DFT results

Fe₇Pt (Im-3m) | DFT (r2SCAN) | max. atomic moment: 2.95 Bohr magnetons | saturation magnetization: 2.33 T | Fermi-level spin polarization magnitude: 24 % | energy advantage of parallel spin alignment over the best alternative arrangement: 188 meV per magnetic atom
Y₈ZnNi₃F₃₂ (C2/m) | r²SCAN+U (remark: the magnetic order is undecided) | max. atomic moment: 1.74 Bohr magnetons | saturation magnetization: 0.04 T | energy advantage of parallel spin alignment over the best alternative arrangement: 0.0 meV per magnetic atom
PbV₁₂O₃₀ (P1) | r²SCAN+U | max. atomic moment: 0.60 Bohr magnetons | saturation magnetization: 0.00 T | energy advantage of parallel spin alignment over the best alternative arrangement: -1 meV per magnetic atom
Fe6Ga2Al (Cm) | DFT (r2SCAN) | max. atomic moment: 2.69 Bohr magnetons | saturation magnetization: 1.56 T | Fermi-level spin polarization magnitude: 14 % | energy advantage of parallel spin alignment over the best alternative arrangement: 66 meV per magnetic atom
Ni₃Zn (I4/mmm) | DFT (r2SCAN) | max. atomic moment: 0.72 Bohr magnetons | saturation magnetization: 0.41 T | Fermi-level spin polarization magnitude: 62 % | energy advantage of parallel spin alignment over the best alternative arrangement: 34 meV per magnetic atom
Ba₃FeNb₂O₉ (P-3m1) | DFT (r2SCAN) (remark: the magnetic order is undecided) | max. atomic moment: 3.59 Bohr magnetons | saturation magnetization: 0.23 T | energy advantage of parallel spin alignment over the best alternative arrangement: 0.0 meV per magnetic atom
Zr2Fe3Ir (R-3m) | DFT (r2SCAN) | max. atomic moment: 2.73 Bohr magnetons | saturation magnetization: 0.83 T | Fermi-level spin polarization magnitude: 16 % | energy advantage of parallel spin alignment over the best alternative arrangement: 32 meV per magnetic atom
Ce₂ZnSb₄ (P-4m2) | r²SCAN+rVV10 (remark: the magnetic order is undecided) | max. atomic moment: 0.92 Bohr magnetons | saturation magnetization: 0.11 T | Fermi-level spin polarization magnitude: 53 %